First-principles data

| Compound | Space group | Case | Theory | Remark | Result |
|---|---|---|---|---|---|
| clean Si(111)-(2×2) adatom surface | - | band of the symmetric Si-Cl stretch of Cl bonded to Si (mixed with the Si-Si stretch of SiH bonded to two Cl and Si; one mode per cell) at the reacting site after the step SiH2Cl2(g) → SiHCl2* + H* (at an adatom and the nearest rest atom (bare Si and bare Si)), 1.5 nm² cell | rev-vdW-DF2 | not checked against measurements; the product may have lower forms | IR intensity per cell with the field normal to the surface 11 km/mol |
| gaseous AlH2(SMe) | - | name: dihydrido(methanethiolato)aluminium | binary-encounter-Bethe (BEB) theory on Hartree-Fock orbitals with an ωB97M-V threshold | this method missed its lab check | maximum total electron-impact ionization cross section 10.5 Å² |
| the reaction RuF5* + B* → RuF4* + BF* on Ru(0001) precovered with 23.6 B per nm² | - | 1.02 nm² cell | harmonic transition-state theory on rev-vdW-DF2 | this method missed its lab check on clean surfaces' barriers; the surface itself rearranges; the layer rearranges into a higher form than its reference, and a lower one may exist; an adsorbed state may be short-lived; it may split as it lands; the layer has a lower arrangement that the search missed; the search may have missed a lower arrangement of the layer; only an estimate, as no saddle converged; may be too fast, as any rise to the separated fragments isn't counted | lg(kf/s⁻¹) at 200 °C, site-normalised, unit coverages 13.0; lg(kf/s⁻¹) at 300 °C, site-normalised, unit coverages 13.1; lg(kf/s⁻¹) at 400 °C, site-normalised, unit coverages 13.1 |
| Mo2C (dimolybdenum carbide) | No. 60 | O bound to the Mo vacancy, O next to 5 Mo and 2 C, including the vacancy's formation, O taken from H2O with release of H2, removed Mo referred to the pure element | r²SCAN+rVV10 on rescaled r²SCAN geometries | not checked against measurements; a lower form may have been missed | energy of solution ΔE_sol (ZPE not included) 3.40 eV; heat of solution with the ZPE correction calculated in r2SCAN 3.18 eV |